Simulation summary

- P<sub>2</sub>S<sub>3</sub> (space group P2<sub>1</sub>/c): r2SCAN+rVV10 B<sub>0</sub> 20 GPa
- RaYbCuS<sub>3</sub> (space group Cmcm): r²SCAN electric field gradient V<sub>zz</sub> at Ra 10.4 ×10²¹ V/m², (V<sub>xx</sub> − V<sub>yy</sub>)/V<sub>zz</sub> at the Ra site 0.62, electric field gradient V<sub>zz</sub> at Cu -1.19 ×10²¹ V/m², (V<sub>xx</sub> − V<sub>yy</sub>)/V<sub>zz</sub> at the Cu site 0.70, unsigned quadrupole coupling constant (QCC) of Cu 6.32 MHz, position of the highest-frequency peak in the copper NQR spectrum 3.41 MHz
- SrMnAs<sub>2</sub> (space group P4/nmm): r²SCAN average net Bader charge per Sr atom 1.42 e, average net Bader charge per Mn atom 0.74 e, average net Bader charge per As atom -1.08 e
- ScHfNb (space group P4/nmm): r²SCAN shear modulus μ 41.5 GPa, tensile modulus 108 GPa, Poisson ratio 0.30, theoretical density 8.07 g/cc, B 90.7 GPa, universal anisotropy factor A<sub>U</sub> 0.41
- Ca<sub>2</sub>YTaO<sub>6</sub> (space group I4/m): r²SCAN mean atomic volume 13.4 Å^3/atom
- Rb<sub>4</sub>OsN<sub>3</sub> (space group P-1): r2SCAN+rVV10 magnetic moment 0.00 Bohr magnetons per atom
- TiIrZn (space group P-3m1): r²SCAN ε″ (interband, 0.5 eV) 45, ε″ (interband, 0.75 eV) 41, ε″ (interband, 1 eV) 32, ε″ (interband, 1.25 eV) 30, ε″ (interband, 1.5 eV) 32, ε″ (interband, 2 eV) 26
- YPt<sub>2</sub>In<sub>7</sub> (space group I4/mmm): r²SCAN yttrium 4d density of states at the Fermi energy per eV per yttrium atom 0.50, platinum 5d density of states at the Fermi energy per eV per platinum atom 0.15, indium 5s density of states at the Fermi energy per eV per indium atom 0.055, indium 5p density of states at the Fermi energy per eV per indium atom 0.23
- AgIn5S8 (space group C2): r2SCAN+rVV10 stiffness matrix element C<sub>46</sub> 0.2 GPa
- GaSnO<sub>2</sub>F (space group P4mm): r²SCAN E<sub>f</sub> -1.96 eV per atom
- K<sub>5</sub>CuAs<sub>2</sub> (space group P6<sub>3</sub>/mmc): r2SCAN+rVV10 per-atom electron population of the occupied As(4p) states 4.7, centroid of the occupied As 4p PDOS (E<sub>VBM</sub> = 0) -1.09 eV
- VNiIr (space group Cm), 193Ir Mössbauer spectrum: r²SCAN average isomer shift relative to Ir metal 1.35 mm/s
- Mg3Pd2Au3 (space group Pmmm): r²SCAN ε″ (interband, 3 eV) 8.0, ε″ (interband, 5 eV) 4.5
- Y<sub>5</sub>NiRu<sub>4</sub> (space group P4/mmm): r²SCAN stiffness matrix element C<sub>11</sub> 209 GPa, stiffness matrix element C<sub>12</sub> 63.9 GPa, stiffness matrix element C<sub>13</sub> 66.4 GPa, stiffness matrix element C<sub>33</sub> 199 GPa, stiffness matrix element C<sub>44</sub> 38.5 GPa, stiffness matrix element C<sub>66</sub> 38.7 GPa
- Au<sub>3</sub>SiBi (space group Pmn2<sub>1</sub>): r²SCAN 450 nm reflectance 63 %, 550 nm reflectance 62 %, 633 nm reflectance 61 %, 650 nm reflectance 61 %
- C<sub>4</sub>H<sub>10</sub>Cl<sub>4</sub>NbS<sub>2</sub> (space group P2<sub>1</sub>): r2SCAN+rVV10 fully spin-polarised energy range at the top of the valence band 1.96 eV, conduction band edge splitting ΔE<sub>c</sub> between spin channels 0.39 eV
- Zr<sub>2</sub>V<sub>3</sub>Ru (space group R-3m): r²SCAN magnetic moment 0.01 Bohr magnetons per atom
- Li2Sn5 (space group P4/mbm): r²SCAN average net Bader charge per Li atom 0.87 e, average net Bader charge per Sn atom -0.35 e
- C8H16Cu4I4S4 (space group P4/n): r2SCAN+rVV10 bandgap pressure coefficient α<sub>P</sub> -207 meV/GPa, computed volumetric deformation potential of the energy gap 3.04 eV, computed change in the smallest direct energy gap per unit volumetric strain 3.03 eV, B 14.7 GPa
- Pt<sub>8</sub>GaSi<sub>2</sub> (space group C2/m): r²SCAN E<sub>f</sub> -0.54 eV per atom
- MgGa<sub>2</sub>TeS<sub>6</sub> (space group C2/c): r²SCAN shortest Ga–S bond length 2.25 Å, shortest Te–S bond length 2.49 Å, shortest Mg–S bond length 2.51 Å
- BaAlV<sub>2</sub>O<sub>8</sub> (space group P-3m1): r²SCAN ρλ figure of merit along the worst transport axis 141 ×10⁻¹⁶ Ω m², spin polarization of the current -100 %
- Sr2Cu3Al6 (space group P-62m): r²SCAN E<sub>f</sub> -0.24 eV per atom
- VS2 (space group R3m): r2SCAN+rVV10 E<sub>f</sub> -1.05 eV per atom